{"compound": "freestanding ZrO2 membrane with (110) faces and 8 cation layers, derived from the polar oIII polymorph (Pca2_1)", "system": "polar direction c, strained -1.5% along both in-plane directions, no surface passivation", "method": "r²SCAN+rVV10", "remark": "not checked against measurements", "surface formation energy (mean of both faces, relative to the equally strained crystal) [J m-2]": 1.97, "excess energy over the strain-free bulk monoclinic polymorph (P21/c) [meV per cation]": 609.3, "parent-crystal energy at the film's strain, referenced to the bulk monoclinic P21/c phase at zero strain [meV per cation]": 55.3, "unsigned vacuum potential jump ΔV_vac between opposite faces [eV]": 0.00}
{"compound": "a free-standing (110) film of 8 cation layers cut from polar orthorhombic (Pca21) HfO2", "system": "polar axis c, at -1.5% biaxial strain, bare", "method": "one-shot HSE06 on r²SCAN+rVV10 orbitals and geometries", "remark": "not checked against measurements", "surface formation energy (mean of both faces, relative to the equally strained crystal) [J m-2]": 1.75, "excess energy over the strain-free bulk monoclinic polymorph (P21/c) [meV per cation]": 582.2, "parent-crystal energy at the film's strain, referenced to the bulk monoclinic P21/c phase at zero strain [meV per cation]": 98.0}
{"compound": "freestanding Hf0.5Zr0.5O2 membrane with (100) faces and 6 cation layers, derived from the polar oIII polymorph (Pca2_1)", "system": "P ∥ c, alternating Hf/Zr planes, 2 NH3(ads)/26 Å² on each face", "method": "r²SCAN+rVV10", "remark": "not checked against measurements", "surface formation energy (mean of both faces, relative to the crystal and free NH3 at 0 K) [J m-2]": 0.58, "relative energy (references: bulk monoclinic P21/c and free NH3, 0 K) [meV per cation]": 192.2, "parent-crystal ΔE vs. bulk monoclinic (P21/c) [meV per cation]": 38.7, "ΔE_ads per NH3 vs. the bare slab (exothermic if negative) [eV]": -1.031}
{"compound": "unsupported 10-cation-layer slab model of the rutile (P42/mnm) TiO2 (001) surface", "system": "nothing adsorbed on either face", "method": "PBEsol on r²SCAN+rVV10 geometries", "remark": "not checked against measurements", "surface formation energy (mean of both faces) [J m-2]": 1.31, "unsigned vacuum potential jump ΔV_vac between opposite faces [eV]": 0.02}
{"compound": "unsupported 6-cation-layer slab model of the rutile (P42/mnm) SnO2 (100) surface", "system": "2×1 cell, with 1 × (O replaced by 2 Cl) on each face per 30 Å² cell", "method": "r²SCAN on r²SCAN+rVV10 geometries", "remark": "not checked against measurements", "surface formation energy (mean of both faces, relative to the crystal and free HCl and H2O at 0 K) [J m-2]": 0.82, "energy relative to the bulk rutile (P42/mnm) phase and free HCl and H2O at 0 K [meV per cation]": 258.6, "surface reaction energy for HCl on the bare film, per O swapped for 2 Cl with H2O eliminated (negative if downhill) [eV]": -1.204, "unsigned vacuum potential jump ΔV_vac between opposite faces [eV]": 0.00}